DFT results

ZrIr (Cmcm); DFT-r2SCAN; second-order elastic constant C$_{11}$: 263 GPa; second-order elastic constant C$_{12}$: 142 GPa; second-order elastic constant C$_{13}$: 188 GPa; second-order elastic constant C$_{22}$: 287 GPa; second-order elastic constant C$_{23}$: 156 GPa; second-order elastic constant C$_{33}$: 285 GPa
CrRuRh$_6$ (P4/mmm, tetragonal); DFT-r2SCAN; number of 3d electrons per chromium atom in filled states: 4.9; DOS-weighted average of E − E$_F$ over occupied Cr 3d states: -2.17 eV; number of 4d electrons per ruthenium atom in filled states: 7.1; DOS-weighted average of E − E$_F$ over occupied Ru 4d states: -3.12 eV; number of 4d electrons per rhodium atom in filled states: 8.2; DOS-weighted average of E − E$_F$ over occupied Rh 4d states: -3.17 eV
Ra3AsBr3 (Pm-3m); DFT-HSE06; calculated minimum direct band gap: 1.59 eV; calculated E$_g$ (with SOC): 1.59 eV; calculated direct band gap with SOC: 1.59 eV
La$_4$Pt$_6$O$_{19}$ (I23, cubic); DFT-r2SCAN; total spin moment M$_{spin}$ with spin–orbit coupling (SOC): 1.79 μB per formula unit